DFT results

Sn2AgNi2Pd (Cmmm, No. 65) | HSE06 (remark: without LO-TO splitting) | highest Γ-point phonon frequency 246 cm-1
HfS (I41md, No. 109), biaxially strained by -1% in the (001) plane | MACE-MPA-0+D3(BJ) (machine-learned potential) (remark: without LO-TO splitting) | highest Γ-point phonon frequency 296 cm-1